* rhombohedral InGaZnO4 (R3m) with Zr substituting for 11.1% of the In (1.4×10²¹ dopants per cm³), crystal with Ga and Zn in separate layers, periodic array of neutral dopants, at the undoped r2SCAN lattice, no spin-orbit coupling: TASK on r2SCAN geometries (remark: the same calculation in HSE06 missed its lab check) Fermi level position above the VBM 3.913 eV, absorption-edge blueshift 1.257 eV, optical (conductivity) effective mass of electrons 0.492 m₀, unscreened free-carrier plasma energy 1.96 eV
* tetragonal CaNi2P2 (space group I4/mmm): RPBE (remark: not checked against measurements) aa component of the squared intraband plasma frequency, (ħω_p,aa)² 16.9 eV², squared Drude plasma frequency (ħω_p)² along c 25.5 eV²
* the gas-phase dissociation Ta(OH)4⁻ → Ta(OH)3 + OH⁻: ωB97M-V//ωB97X-D3(BJ) (remark: not checked against measurements) energy of dissociation at 0 K 3.42 eV
* gas-phase bond fission of SeO2F2 yielding SeOF2 + O: CCSD(T)//ωB97X-D3(BJ) (remark: not checked against measurements) BDE(0 K) 2.23 eV
* orthorhombic VF5 (space group Pnma): RPBE//rev-vdW-DF2 (remark: not checked against measurements; has imaginary modes) Gibbs free energy of formation at 200 °C from solid V and F2 gas at 1 bar (harmonic approximation) -2.300 eV/atom, Gibbs free energy of formation at 300 °C from solid V and F2 gas at 1 bar (harmonic approximation) -2.236 eV/atom, Gibbs free energy of formation at 400 °C from solid V and F2 gas at 1 bar (harmonic approximation) -2.173 eV/atom
* N at the (11-22)[1-100] symmetric tilt grain boundary in hcp Ru, 1.06 solute atoms per nm²: DFT (PBEsol) (remark: the same calculation in r2SCAN missed its lab check) segregation energy at the most stable site, relative to the most stable site in bulk Ru (negative = bound) -0.63 eV
* hydroxylated monoclinic HfO2(-111) surface (2.3 terminal OH/nm², 2.3 bridging OH/nm²), C atom (in C9H17HfN2O3; bonded to H, 2 C and Hf; C-C 1.38 to 1.42 Å, C-Hf 2.52 Å) of the adsorbed product of the step O-Hf(C5H5)(NMe2)2* + O3 → O-Hf(NMe2)2(C5H5O3)* (earlier: HfCp(NMe2)3 binds at O-H and loses NMe2 as HNMe2), coverage 0.76 per nm²: HSE06 ΔSCF on r2SCAN+rVV10 geometries (remark: not checked against measurements; the product may have lower forms) C 1s binding energy shift relative to C bonded to H, 2 C and Hf in gas-phase HfCp(NMe2)3 0.29 eV
* gas-phase dissociative ionization e⁻ + AlCl2(dmae) → AlCl2⁺ + dmae + 2 e⁻, dmae: 2-dimethylaminoethoxo: r2SCAN-D4//ωB97X-D3(BJ) (remark: not checked against measurements) thermochemical threshold Eth(0 K) 13.61 eV
* gaseous AlHFCl, name: chlorofluorohydridoaluminium: PBE0-D3(BJ)//ωB97X-D3(BJ) (remark: not checked against measurements) adiabatic EA 0.85 eV, vertical detachment energy (VDE) of the anion 1.89 eV
* amorphous InGaZnO4 (cooled at 270 K/ps), Ga atom (neighbours O at 1.85, 1.86 and 1.87 Å; H at 1.57 Å; nearest metal Zn at 2.63 Å; 1.57 Å from the defect) at interstitial H (charge -1; as H on metal; nearest metals Ga at 1.6 Å, Ga at 2.0 Å, In at 2.6 Å, Zn at 3.5 Å and Zn at 3.5 Å): LAK on r2SCAN geometries (remark: such values missed their lab check; a learned potential made the glass; usually not the lowest form at this charge) nuclear quadrupole coupling constant C_Q of ⁷¹Ga -15.2 MHz, quadrupolar asymmetry 0.19
* entrance complex for the AlH(CH2)(CH3) + H2 abstraction channel of the gas-phase H + AlH(CH3)2 reaction, doublet: PBE0-D3(BJ)//ωB97X-D3(BJ) (remark: not checked against measurements) relative enthalpy at 298 K (vs. separated reactants) -50.4 kJ mol⁻¹
* tetragonal HfSiO4 (space group I41/amd), V_Hf, charge -1, spin 1/2, about C1 symmetry: HSE06 hybrid DFT (remark: this charge is never the stable one) integrated spin density summed over all Hf sites -0.01 electrons, integrated spin density summed over all O sites 1.01 electrons, integrated spin density summed over all Si sites -0.01 electrons